r2SCAN+rVV10 gives In$_{3}$AlN$_{3}$As (space group Pm) a N(E) within ~0.4 eV of E$_{F}$ of 0.076 states/eV per atom.
DFT (PBEsol) gives Ni-site Ga ($\mathrm{Ga_{Ni}}$) (site 5 of 5) in Ni$_{5}$Pt$_{2}$Fe$_{2}$Mn (space group P4mm) (10% Ga) a N(E) within ~0.4 eV of E$_{F}$ of 1.107 states/eV per atom, a spin polarization ratio near the Fermi energy of -32.24 %, a net spin magnetisation per cell of 23.41 μB and a largest atomic spin magnetic moment of 3.166 μB.
r2SCAN meta-GGA predicts that Ni-site Cu ($\mathrm{Cu_{Ni}}$) (site 2 of 4) in Ni$_{4}$PdPt$_{3}$ (space group P4mm) (6.25% Cu) has a N(E) within ~0.4 eV of E$_{F}$ of 1.025 states/eV per atom, a spin polarization ratio near the Fermi energy of -55.05 %, a net spin magnetisation per cell of 18.23 μB and a largest atomic spin magnetic moment of 1.027 μB.
DFT (PBEsol) predicts that a neutral La interstitial in CaLa3Te4 (space group P63/mmc) (64-atom cell) has a N(E) within ~0.4 eV of E$_{F}$ of 0.632 states/eV per atom.
r2SCAN meta-GGA gives Pb substituting for Ga (site 2 of 2) in Ag12Ga3Sn (space group P4/mmm) (1 in 6) a N(E) within ~0.4 eV of E$_{F}$ of 0.299 states/eV per atom.
HSE06+D3(BJ) gives S-site P ($\mathrm{P_{S}}$) (site 1 of 3) in ReMoS$_{3}$Te (space group Pm) (16.7% P) a N(E) within ~0.4 eV of E$_{F}$ of 0.311 states/eV per atom.
DFT (PBEsol) gives In substituting for Hg in Cu2HgGeSe2Te2 (space group C2) (1 in 4) a N(E) within ~0.4 eV of E$_{F}$ of 0.196 states/eV per atom.
r2SCAN meta-GGA gives Sn-site Al ($\mathrm{Al_{Sn}}$) in Cu3Au-type SnPt$_{3}$ (1 in 8) a N(E) within ~0.4 eV of E$_{F}$ of 0.355 states/eV per atom.